{"formula": "Sn4Ge7Si", "sg": "P3m1", "xc": "PET-OMAD-S (machine-learned potential)", "formation enthalpy [eV atom⁻¹]": 0.08}
{"formula": "orthorhombic Cu2GeSe3", "sg": "Imm2", "case": "+0.5% biaxial strain in the (001) plane", "xc": "DFT (PBEsol)", "electronic DOS in a window of about ±0.2 eV centered on the Fermi energy [states/eV per atom]": 0.157, "ΔE vs. the undeformed cell [meV per atom]": 0.125}
{"formula": "YCd3Si2", "sg": "P6/mmm", "xc": "DFT (PBEsol)", "formation enthalpy [eV atom⁻¹]": 0.05}
{"formula": "Na6SbBi", "sg": "P-6m2", "xc": "DFT (PBEsol)", "remark": "without LO-TO splitting", "highest phonon wavenumber at q = 0 (without LO–TO splitting) [cm^-1]": 197}
{"formula": "MgH2O2", "case": "sheet", "xc": "DFT (PBEsol)", "conduction-band effective mass [m_0]": 0.72}
{"formula": "Ta2NbAl9", "sg": "Fmmm", "xc": "DFT (PBEsol)", "formation enthalpy [eV atom⁻¹]": -0.35}
{"formula": "ordered Ge0.9Sn0.1", "sg": "Imm2", "xc": "r2SCAN meta-GGA", "remark": "doubtful: it includes the strain energy of another functional's geometry", "formation enthalpy [eV atom⁻¹]": 0.02}
{"formula": "Hf3VSe8", "case": "sheet, +1.6% biaxial strain in its plane", "xc": "revPBE", "remark": "doubtful", "electron work function [eV]": 5.17}